Computed values

## monoclinic Gd24Ga7BO48 [Cm]
HSE06 hybrid DFT results
calculated energy gap including spin-orbit interaction: 5.28 eV

## triclinic Pd8SnSe15O40 [P1]
HSE06+D3 results
calculated energy gap including spin-orbit interaction: 2.54 eV
crystal density: 5.17 g cm⁻³
energy relative to competing phases: 50 meV per atom

## monoclinic YIn8Ga16Al7O48 [C2]
r2SCANh results
calculated energy gap including spin-orbit interaction: 3.65 eV
crystal density: 5.74 g cm⁻³
energy relative to competing phases: 53 meV per atom

## MoSe11F72 [P-3]
HSE06 hybrid DFT results
calculated energy gap including spin-orbit interaction: 5.96 eV

## monoclinic Zn16ZrTi7O32 [C2]
r2SCANh results
calculated energy gap including spin-orbit interaction: 3.84 eV
crystal density: 5.43 g cm⁻³
energy relative to competing phases: 22 meV per atom

## monoclinic GaAl15C8S8 [C2]
r2SCANh results
calculated energy gap including spin-orbit interaction: 2.60 eV
crystal density: 2.83 g cm⁻³
energy relative to competing phases: 13 meV per atom

## triclinic Mg8Cd8OTe8Se7 [P1]
HSEsol results
calculated energy gap including spin-orbit interaction: 0.98 eV
crystal density: 4.85 g cm⁻³
energy relative to competing phases: 139 meV per atom

## Ba7MgNb16O48 [Fmm2]
r2SCANh results
calculated energy gap including spin-orbit interaction: 3.58 eV
crystal density: 5.39 g cm⁻³
energy relative to competing phases: 50 meV per atom

## tetragonal Cu4CdZnSn2S8 [P-42m]
HSE06 hybrid DFT results
calculated energy gap including spin-orbit interaction: 1.16 eV

## triclinic Ga3Al8BP12 [P1]
B3LYP results
calculated energy gap including spin-orbit interaction: 2.82 eV
crystal density: 2.77 g cm⁻³
energy relative to competing phases: 57 meV per atom

## monoclinic La24In7BO48 [Cm]
r2SCANh results
calculated energy gap including spin-orbit interaction: 3.81 eV
crystal density: 6.30 g cm⁻³
energy relative to competing phases: 49 meV per atom

## triclinic Sr16CaZn7P16 [P1]
HSEsol results
calculated energy gap including spin-orbit interaction: 1.57 eV
crystal density: 3.95 g cm⁻³
energy relative to competing phases: 14 meV per atom

## tetragonal Mg8Hg16Cd7SnS32 [I-42m]
HSEsol results
calculated energy gap including spin-orbit interaction: 0.84 eV
crystal density: 5.67 g cm⁻³
energy relative to competing phases: 35 meV per atom

## triclinic Sr3MgGa8(SeO3)16 [P1]
HSE06 hybrid DFT results
calculated energy gap including spin-orbit interaction: 5.63 eV
crystal density: 4.54 g cm⁻³
energy relative to competing phases: 14 meV per atom

## triclinic Ba16WTe7O40 [P-1]
r2SCANh results
calculated energy gap including spin-orbit interaction: 4.36 eV
crystal density: 6.44 g cm⁻³
energy relative to competing phases: 53 meV per atom

## monoclinic InAl31Sb16P16 [C2]
HSEsol results
calculated energy gap including spin-orbit interaction: 1.61 eV
crystal density: 3.64 g cm⁻³
energy relative to competing phases: 40 meV per atom